Calculations on an extra F atom in amorphous Ru70Ta30 (mean over cells) with DFT (r2SCAN) (remark: not checked against measurements; the glass itself settled at a site, which makes this unsure; a most stable site has a host atom moved to another place, and a lower one may have been missed; an unconverged hop may be higher; a learned potential made the glass) yield a ΔE_ZPE for the activation energy of diffusion of -0.01 eV.